Within HSE, chalcopyrite copper aluminum disulfide is found to have a theoretical least direct gap of 3.14 eV. Experiment gives CuAlS2 (I-42d) a band gap of 3.49 eV (chalcopyrite, 300 K, direct, electroreflectance).
Rb2PdI4Br2 in I4/mmm was studied in HSEsol, where its theoretical least direct gap equals 0.56 eV, its density equals 4.83 g/cm³ and its energy above competing phases equals 47 meV/atom.
Within HSE, CaY2S4 in I-42d, tetragonal is found to have a theoretical least direct gap of 3.12 eV.
K6PBr3 in R-3, rhombohedral was studied in HSE, where its theoretical least direct gap equals 0.86 eV.
RaLu2O4 in Fd-3m, cubic was studied in r2SCAN+rVV10, where its theoretical least direct gap equals 3.15 eV.
K2MgSnSe4 in I-42m was studied in GGA-PBE, where its theoretical least direct gap equals 1.92 eV.
ordered BiGa0.5Al0.5O3 in Cm, monoclinic was studied in HSE, where its theoretical least direct gap equals 3.86 eV.
Within HSE, SrMgCu2P2 in P63/mmc, hexagonal is found to have a theoretical least direct gap of 1.18 eV and a density of 4.66 g/cm³.
Within r2SCAN+rVV10, Cs2KAgF6 in Fm-3m is found to have a theoretical least direct gap of 1.55 eV.
Within HSE, K3Au3Bi2 in Pmmn, orthorhombic is found to have a theoretical least direct gap of 0.99 eV.
Within HSE, Li5CuN2 in P6/mmm, hexagonal is found to have a theoretical least direct gap of 1.96 eV and a density of 2.45 g/cm³.
Th2AsTeCl3 in Cmcm was studied in r2SCAN+rVV10, where its theoretical least direct gap equals 0.20 eV.